* Y4ScSb5 in I4/m, (100) surface, 4.8 Å film: DFT-PBEsol surface energy σ 0.92 J/m2